Simulation summary

compound, space group, system, method, "O LVM energy (lowest of 3 modes, fixed host) [meV]", second-lowest of the three local vibrational mode energies of O (host atoms fixed) [meV], highest O vibrational frequency ħω in the rigid-lattice approximation [meV]
tungsten (W), Pm3̄n, "O interstitial (Oᵢ), most stable site, O next to 5 W", DFT (r2SCAN), 61, 80, 80
ruthenium monosilicide (RuSi), Pm3̄m, "V_Si–O complex, O next to 1 Si", DFT (r2SCAN), 38, 48, 81
purple plague (AuAl₂), Fm3̄m, "O interstitial (Oᵢ), most stable site, O next to 2 Al", DFT (r2SCAN), 11, 44, 97